(100)-oriented tetragonal Ir8In surface (space group No. 139), 8.2 Å thick by PBEsol → E_surf 3.14 J m-2
Hf3Rh2PdAl3 (space group P-62m), (10-10) surface, 6.2 Å film by PET-OMat-S (machine-learned potential) → E_surf 1.85 J m-2
(10-11)-oriented hexagonal YNi6Ge6 surface (space group No. 191), 11.5 Å thick by r2SCAN+rVV10 (remark: doubtful: it includes the strain energy of another functional's geometry) → E_surf 1.52 J m-2
(110)-oriented cubic ZrIrCuAl surface (space group No. 216), 4.4 Å thick by PET-OMat-S (machine-learned potential) → E_surf 1.37 J m-2
B5PAs3Sb (space group R3m), (11-20) surface, 5.1 Å film by PBEsol → E_surf 1.54 J m-2
(100)-oriented tetragonal BaMg2AgZn surface (space group No. 107), 4.6 Å thick by HSE06 (remark: doubtful: it includes the strain energy of another functional's geometry) → E_surf 0.63 J m-2
Zn2SnSiAs4 (space group I-42m), (100) surface, 5.7 Å film by HSE06 → E_surf 0.71 J m-2
BaPt2GeBi (space group P21/m), (010) surface, 7.0 Å film by PET-OMat-S (machine-learned potential) → E_surf 0.55 J m-2
(110)-oriented orthorhombic La3InGe surface (space group No. 69), 8.7 Å thick by MACE-MPA-0 (machine-learned potential) → E_surf 0.93 J m-2
(10-10)-oriented trigonal FeCo5 surface (space group No. 164), 10.2 Å thick by HSE06 (remark: doubtful: it includes the strain energy of another functional's geometry) → E_surf 3.16 J m-2
(010)-oriented orthorhombic Ca2LaIr surface (space group No. 62), 4.8 Å thick by r2SCAN → E_surf 0.59 J m-2
LaRu (space group P63/mmc), (11-20) surface, 9.7 Å film by rev-vdW-DF2 (remark: doubtful: it includes the strain energy of another functional's geometry) → E_surf 1.24 J m-2
(010)-oriented monoclinic Ga5PAs3Sb surface (space group No. 8), 8.1 Å thick by PBEsol → E_surf 0.65 J m-2
(110)-oriented monoclinic BaSnNb2O8 surface (space group No. 12), 10.0 Å thick by MACE-MPA-0 (machine-learned potential) → E_surf 0.66 J m-2
(100)-oriented tetragonal Ti5AlPb2 surface (space group No. 140), 10.6 Å thick by r2SCAN → E_surf 1.54 J m-2
In2Ga2BAs5 (space group I-4m2), (100) surface, 5.9 Å film by HISS (remark: doubtful: it includes the strain energy of another functional's geometry) → E_surf 0.71 J m-2
(10-11)-oriented rhombohedral Ir2PdSn4 surface (space group No. 166), 10.8 Å thick by SevenNet-l3i5 (machine-learned potential) → E_surf 0.62 J m-2
(010)-oriented orthorhombic NiTi surface (space group No. 62), 4.1 Å thick by PBEsol → E_surf 2.28 J m-2
(100)-oriented tetragonal ZrTiO4 surface (space group No. 113), 9.4 Å thick by LDA+U → E_surf 1.38 J m-2
(100)-oriented tetragonal Ag2InGaTe4 surface (space group No. 121), 6.3 Å thick by r2SCAN+D3(BJ)-ATM (remark: doubtful: it includes the strain energy of another functional's geometry) → E_surf 0.52 J m-2
(100)-oriented tetragonal MnCo3 surface (space group No. 139), 8.6 Å thick by MACE-MPA-0 (machine-learned potential) → E_surf 2.34 J m-2
(110)-oriented tetragonal Ti3Nb2Ru5 surface (space group No. 123), 8.7 Å thick by PET-OMat-S (machine-learned potential) → E_surf 2.29 J m-2
Co2PdNi5 (space group R3m), (11-20) surface, 3.8 Å film by EAM (force field) → E_surf 2.02 J m-2
(010)-oriented monoclinic AgMnBr3 surface (space group No. 12), 12.2 Å thick by r2SCAN+rVV10 (remark: doubtful: it includes the strain energy of another functional's geometry) → E_surf 0.27 J m-2